DFT results

crystal	space group	theory	formation energy [eV/atom]
MnRuV$_{4}$	P4/mmm	DFT-PBEsol	-0.29
LuAg7O12	Im-3	SevenNet-l3i5 (machine-learned potential)	-0.31